{"compound": "WMoNi₂P₄", "space_group": "Pmmn", "method": "r2SCAN", "calculated VBM–CBM gap [eV]": 0.00}